Q: What does r2SCAN give for Li3U4O12 (space group Im-3) (remark: the magnetic order is undecided)?
A: The net magnetization is 0.16 μB/atom.